[DFT-r2SCAN] Ga₄MnNiSc₂ (Amm2): PDOS(EF) of scandium 3d orbitals per eV per atom of Sc = 0.46, PDOS(EF) of manganese 3d orbitals per eV per atom of Mn = 0.44, PDOS(EF) of nickel 3d orbitals per eV per atom of Ni = 0.32, PDOS(EF) of gallium 4s orbitals per eV per atom of Ga = 0.019, PDOS(EF) of gallium 4p orbitals per eV per atom of Ga = 0.15
[r2SCAN+rVV10] GeP (R3m): PDOS(EF) of germanium 4s orbitals per eV per atom of Ge = 0.004, PDOS(EF) of germanium 4p orbitals per eV per atom of Ge = 0.003, PDOS(EF) of phosphorus 3p orbitals per eV per atom of P = 0.014
[DFT-r2SCAN] As₂Au (Pnnm): PDOS(EF) of gold 5d orbitals per eV per atom of Au = 0.22, PDOS(EF) of arsenic 4s orbitals per eV per atom of As = 0.066, PDOS(EF) of arsenic 4p orbitals per eV per atom of As = 0.42
[DFT-r2SCAN] BaLa3Ag4 (P4/mmm): PDOS(EF) of barium 5d orbitals per eV per atom of Ba = 0.76, PDOS(EF) of lanthanum 5d orbitals per eV per atom of La = 1.06, PDOS(EF) of lanthanum 4f orbitals per eV per atom of La = 0.13, PDOS(EF) of silver 4d orbitals per eV per atom of Ag = 0.059
[DFT-r2SCAN] Ag₃SnY₄ (I4/mmm): PDOS(EF) of yttrium 4d orbitals per eV per atom of Y = 0.83, PDOS(EF) of silver 4d orbitals per eV per atom of Ag = 0.059, PDOS(EF) of tin 5s orbitals per eV per atom of Sn = 0.020, PDOS(EF) of tin 5p orbitals per eV per atom of Sn = 0.21
[DFT-r2SCAN] Sc2Cu2In (P42/mnm): PDOS(EF) of scandium 3d orbitals per eV per atom of Sc = 1.15, PDOS(EF) of copper 3d orbitals per eV per atom of Cu = 0.092, PDOS(EF) of indium 5s orbitals per eV per atom of In = 0.023, PDOS(EF) of indium 5p orbitals per eV per atom of In = 0.44
[DFT-r2SCAN] MoV₉ (C2/m): PDOS(EF) of vanadium 3d orbitals per eV per atom of V = 1.17, PDOS(EF) of molybdenum 4d orbitals per eV per atom of Mo = 0.46
[DFT-r2SCAN] PSeYZr (R3m): PDOS(EF) of yttrium 4d orbitals per eV per atom of Y = 0.29, PDOS(EF) of zirconium 4d orbitals per eV per atom of Zr = 0.65, PDOS(EF) of phosphorus 3p orbitals per eV per atom of P = 0.031, PDOS(EF) of selenium 4p orbitals per eV per atom of Se = 0.041